First-principles data

RPBE//rev-vdW-DF2 predicts that the reaction cod* + O* → cyclo[CH2CH2CHCHCH2CHCHCH]* + OH* on Cu(111) (cod: 1,5-cyclooctadiene) (remark: not checked against measurements) has a reaction energy for separately adsorbed reactants and products of 0.12 eV.
ωB97X-D3(BJ) predicts that gaseous LaFCl2 (name: dichlorofluorolanthanum) has a La–F separation of 2.130 Å, a La–Cl distance (center to ligand) of 2.608 Å, a chlorine–lanthanum–chlorine angle of 121 deg, a minimum Cl-La-F angle of 117 deg and a widest angle at lanthanum between La–Cl and La–F bonds of 118 deg.